clean TiN (100) facet, reaction Ru(tmm)(CO)3 → Ru(tmm)(CO)2* + CO* (Ru(tmm)(CO)3 = tricarbonyl(trimethylenemethane)ruthenium) at a full inhibitor layer of p-toluidine (bound by toluidine → C7H8N* + ½ H2; 5.6 per nm²), 1.78 nm² cell, gas at 10 Pa / transition-state theory on rev-vdW-DF2//r2SCAN+rVV10 (remark: not checked against measurements; a surface atom is drawn up, over an unknown barrier; from a constrained structure, not a true saddle; its electronic state is in doubt; the final products' energy is unknown; with estimated vibrations) / log10(net TOF / s⁻¹) at 150 °C, without competing reactions: -79.3 / log10(net TOF / s⁻¹) at 250 °C, without competing reactions: -64.6 / log10(net TOF / s⁻¹) at 350 °C, without competing reactions: -54.6
amorphous HfO2 film surface with an areal OH density of 6.7/nm², reaction [C3H7O]* + Hf(NMe2)4 → NMe2* + [C3H7O]Hf(NMe2)3 (Hf(NMe2)4 = tetrakis(dimethylamido)hafnium) at a full inhibitor layer of isopropanol (bound by iPrOH + OH* → C3H7O* + H2O; 5.0 per nm²), 1.19 nm² cell / HSE06-D3(BJ)//r2SCAN+rVV10 (remark: not checked against measurements; from a constrained structure, not a true saddle; one patch of a glass that a learned potential made; the top may be a constrained point on the way into the layer) / energy of the transition state with respect to the separated reactants: 1.94 eV
clean (111) surface of platinum, MoCl5 adsorbed on a full inhibitor layer of butanethiol (bound by BuSH → C4H9S* + ½ H2; 5.4 per nm²), less one molecule per cell,, 1.67 nm² cell / transition-state theory on rev-vdW-DF2//r2SCAN+rVV10 (remark: not checked against measurements; the inhibitors move aside, over an unknown barrier; with estimated vibrations) / Arrhenius E_a for molecular desorption at 400 °C: 1.17 eV / log10 of the first-order rate constant for molecular desorption in s⁻¹ at 250 °C: 6.8 / log10 of the first-order rate constant for molecular desorption in s⁻¹ at 400 °C: 9.4 / log10 of the first-order rate constant for molecular desorption in s⁻¹ at 550 °C: 11.0
clean Cu(111) vs. amorphous SiO2 with 4.1 OH/nm², initial uptake of TiI4 with no inhibitor, precursor at 10 Pa / transition-state theory on optB88-vdW//r2SCAN+rVV10 (no better than guessing on published processes) (remark: r2SCAN+rVV10 missed its lab check on sticking probabilities; first steps on ideal surfaces, not a film's selectivity; one patch of a glass that a learned potential made; the slab has a lower form; this approach missed its lab check on selectivity; uptake on Cu(111) may be too high; uptake on SiO2 may be too low) / base-10 logarithm of the uptake rate on Cu(111) relative to SiO2 at 250 °C: 1.1 / base-10 logarithm of the uptake rate on Cu(111) relative to SiO2 at 400 °C: 1.6
clean (110) surface of tungsten, reaction LaCp3 → C15H14La* + H* (by C-H scission; LaCp3 = tris(cyclopentadienyl)lanthanum) at a full inhibitor layer of (dimethylamino)trimethylsilane (bound by SiMe3(NMe2) → SiC5H14N* + ½ H2; 2.0 per nm²), less one molecule per cell,, 1.48 nm² cell, gas at 10 Pa / transition-state theory on optB88-vdW//r2SCAN+rVV10 (remark: not checked against measurements; a higher saddle may lie on the way; an unconfirmed saddle; with estimated vibrations) / Arrhenius activation energy for reaction from the adsorbed state (250 °C): 0.54 eV / log10 of the surface reaction rate constant relative to the adsorbed state, k in s⁻¹, T = 250 °C: 7.9 / log10 k_r (reverse reaction, k_r in s⁻¹) at 250 °C: 2.5 / log10 γ (γ = reaction probability per collision) at 250 °C: 0.0
clean (111) surface of copper, bis(ethylcyclopentadienyl)ruthenium adsorbed on a full inhibitor layer of butyl(dimethylamino)dimethylsilane (bound by SiMe2(nBu)(NMe2) → SiC8H20N* + ½ H2; 1.3 per nm²), 1.48 nm² cell, gas at 10 Pa / transition-state theory on rev-vdW-DF2//r2SCAN+rVV10 (remark: not checked against measurements; with estimated vibrations) / log10 of the equilibrium site occupancy (fraction of sites) by the intact molecule at 250 °C, neglecting reactions: -7.8
bare amorphous Al2O3, tricarbonyl(trimethylenemethane)ruthenium adsorbed, 1.11 nm² cell, gas at 10 Pa / transition-state theory on HSE06-D3(BJ)//r2SCAN+rVV10 (remark: not checked against measurements; one patch of a glass that a learned potential made; the adsorbed molecule has a nearly broken bond) / log10 of the equilibrium site occupancy (fraction of sites) by the intact molecule at 250 °C, neglecting reactions: -1.1
methyl-terminated amorphous SiO2 with residual OH (2.8 Si-CH3 and 1.4 OH per nm²), a model of SiOCH, bis(1-dimethylamino-2-propoxo)copper adsorbed on a full inhibitor layer of (dimethylamino)trimethylsilane (bound by SiMe3(NMe2) + H* → SiC3H9* + C2H7N; 0.7 per nm²), 1.45 nm² cell / transition-state theory on r2SCAN+rVV10 (remark: not checked against measurements; one patch of a glass that a learned potential made; the slab may have a lower form; with estimated vibrations) / Arrhenius E_a for molecular desorption at 250 °C: 0.77 eV / log10 of the prefactor of molecular desorption in s⁻¹ at 250 °C: 19.0 / log10 of the first-order rate constant for molecular desorption in s⁻¹ at 150 °C: 9.9 / log10 of the first-order rate constant for molecular desorption in s⁻¹ at 250 °C: 11.6 / log10 of the first-order rate constant for molecular desorption in s⁻¹ at 350 °C: 12.8
bare tetragonal W2N(001), of the β-Mo2N type, HfCl4 adsorbed on a full inhibitor layer of (dimethylamino)trimethylsilane (bound by SiMe3(NMe2) → SiC5H14N* + ½ H2; 2.0 per nm²), less one molecule per cell,, 1.46 nm² cell / transition-state theory on rev-vdW-DF2//r2SCAN+rVV10 (remark: not checked against measurements; its electronic state is in doubt; the slab has a lower form; with estimated vibrations) / Arrhenius E_a for molecular desorption at 250 °C: 3.06 eV / log10 of the first-order rate constant for molecular desorption in s⁻¹ at 150 °C: -17.9 / log10 of the first-order rate constant for molecular desorption in s⁻¹ at 250 °C: -10.9 / log10 of the first-order rate constant for molecular desorption in s⁻¹ at 350 °C: -6.2
clean TiC (100) facet, reaction Hf(NEtMe)4 → Hf(NEtMe)3* + NEtMe* (Hf(NEtMe)4 = tetrakis(ethylmethylamido)hafnium), 1.21 nm² cell / optB88-vdW//r2SCAN+rVV10 (remark: not checked against measurements) / ΔE_rxn (separated reactants → adsorbed products): -2.17 eV
clean (110) surface of molybdenum, reaction Ta(NtBu)(NMe2)3 → C10H26N4Ta* + H* (by C-H scission; Ta(NtBu)(NMe2)3 = (tert-butylimido)tris(dimethylamido)tantalum) at a full inhibitor layer of butanethiol (bound by BuSH → C4H9S* + ½ H2; 5.9 per nm²), less one molecule per cell,, 1.54 nm² cell / optB88-vdW//r2SCAN+rVV10 (remark: not checked against measurements; from a constrained structure, not a true saddle; its electronic state is in doubt) / activation energy from the adsorbed state: 3.87 eV
H-terminated Si0.5Ge0.5(100)-(2×1) (one H per dimer atom), reaction Si-H* + HfCp(NMe2)3 → Si-Hf(C5H5)(NMe2)2* + HNMe2 (HfCp(NMe2)3 = (cyclopentadienyl)tris(dimethylamido)hafnium), 1.22 nm² cell / HSE06-D3(BJ)//r2SCAN+rVV10 (remark: not checked against measurements; one random arrangement of the alloy) / ΔE_rxn (separated reactants → adsorbed products): -0.90 eV / reaction energy including product desorption, relative to the separated reactants: -0.51 eV / gaseous product desorption energy: 0.39 eV
hydroxylated m-ZrO2(-111) slab carrying 4.5 bridging OH per nm², reaction Ru(acac)3 → RuC15H21O6* (in which its C bonds to the surface's O; Ru(acac)3 = tris(acetylacetonato)ruthenium), 1.33 nm² cell / r2SCAN+rVV10 (remark: not checked against measurements) / ΔE_rxn (separated reactants → adsorbed products): -1.49 eV
amorphous InGaZnO4 film surface with an areal OH density of 6.9/nm², reaction O-H* + Ru(tmm)(CO)3 → O-Ru(CO)3(tmm·H)* (Ru(tmm)(CO)3 = tricarbonyl(trimethylenemethane)ruthenium) at a full inhibitor layer of aniline (bound by aniline + OH* → C6H6N* + H2O; 4.3 per nm²), less one molecule per cell,, 1.16 nm² cell, gas at 10 Pa / transition-state theory on optB88-vdW//r2SCAN+rVV10 (remark: not checked against measurements; one patch of a glass that a learned potential made; other bonds change too; the slab has a lower form; with estimated vibrations) / log10 k_r (reverse reaction, k_r in s⁻¹) at 250 °C: 3.8
amorphous Ta2O5 with 4.7 OH/nm² after O-H* + Ru(dmpd)2 → O-Ru(dmpd)* + Hdmpd, reaction Ru(dmpd)* + H2 → RuH* + Hdmpd, 1.27 nm² cell / optB88-vdW//r2SCAN+rVV10 (remark: not checked against measurements; one patch of a glass that a learned potential made; the precursor's own reaction is doubtful; the reference surface relaxed to a lower form; the slab has a lower form) / ΔE_rxn (separated reactants → adsorbed products): -0.18 eV / reaction energy including product desorption, relative to the separated reactants: 2.94 eV / ΔE, separated reactants → separated products, annealed surface: 2.40 eV / gaseous product desorption energy: 3.12 eV
clean (0001) surface of ruthenium, tetrakis(dimethylamido)hafnium adsorbed on a full inhibitor layer of CF3C2H4SH (bound by CF3C2H4SH → C3H4SF3* + ½ H2; 5.7 per nm²), less one molecule per cell,, 1.57 nm² cell, gas at 10 Pa / transition-state theory on r2SCAN+rVV10 (remark: not checked against measurements; the reference layer relaxed to a lower form; with estimated vibrations) / log10 of the equilibrium site occupancy (fraction of sites) by the intact molecule at 250 °C, neglecting reactions: -10.6
disordered RuO2 layer on Ru(0001), with 3.8 OH per nm² (a model of ruthenium's native oxide), H2O adsorbed on a full inhibitor layer of acetylacetone (enol) (bound by Hacac + OH* → C5H7O2* + H2O; 2.5 per nm²), 1.57 nm² cell / transition-state theory on optB88-vdW//r2SCAN+rVV10 (remark: r2SCAN+rVV10 missed its lab check on layers' densities and losses; its electronic state is in doubt; one patch of a glass that a learned potential made) / Arrhenius E_a for molecular desorption at 250 °C: 0.96 eV / log10 of the first-order rate constant for molecular desorption in s⁻¹ at 150 °C: 5.6 / log10 of the first-order rate constant for molecular desorption in s⁻¹ at 250 °C: 7.8 / log10 of the first-order rate constant for molecular desorption in s⁻¹ at 350 °C: 9.3 / log10 of the first-order rate constant for molecular desorption in s⁻¹ at 450 °C: 10.3
native oxide of Co metal (wurtzite CoO(0001) model, 5.7 bridging OH groups per nm²), reaction MoO2Cl2 → MoO2Cl* + Cl* at a full inhibitor layer of butylphosphonic acid (bound by BuPO3H2 → PC4H10O3* + H*; 2.8 per nm²), 1.40 nm² cell / r2SCAN+rVV10 / reacting Mo···O separation at the transition state: 2.52 Å / reacting Cl···Co separation at the transition state: 4.16 Å / reacting Mo···Cl separation at the transition state: 2.47 Å
Si(110), with one H on each top Si atom, reaction Si-H* + HfCp(NMe2)3 → Si-Hf(C5H5)(NMe2)2* + HNMe2 (HfCp(NMe2)3 = (cyclopentadienyl)tris(dimethylamido)hafnium), 1.25 nm² cell, gas at 10 Pa / transition-state theory on HSE06-D3(BJ)//r2SCAN+rVV10 (remark: r2SCAN+rVV10 missed its lab check on sticking probabilities; a higher saddle may lie on the way) / Arrhenius activation energy for reaction from the adsorbed state (250 °C): 0.64 eV / log10 of the surface reaction rate constant relative to the adsorbed state, k in s⁻¹, T = 250 °C: 6.2 / log10 γ (γ = reaction probability per collision) at 250 °C: -6.7
amorphous MoO3 with 4.1 OH/nm² (model of the native oxide on Mo), reaction O-H* + MoO2Cl2 → O-MoO2Cl* + HCl at a full inhibitor layer of pyridine (bound by pyridine → C5H4N* + H*; 2.0 per nm²), less one molecule per cell,, 1.46 nm² cell / r2SCAN+rVV10 (remark: not checked against measurements; a lower path may exist; from a constrained structure, not a true saddle; its electronic state is in doubt; one patch of a glass that a learned potential made; the constraint may raise the top) / activation energy from the adsorbed state: 1.14 eV